Simulation summary

Task: estimate the optB88-vdW//rev-vdW-DF2 result for the elementary step Al(C₂H₅)₃Cl* + Rh(PF₃)₂* → Al(C₂H₅)₂Cl* + Rh(C₂H₅)(PF₃)₂* on Al/Rh-terminated RhAl(110) (remark: the same calculation in rev-vdW-DF2 missed its lab check; only an estimate, as no saddle converged; further bonds break past the saddle).
Answer: transition-state energy relative to the separately adsorbed reactants 1.04 eV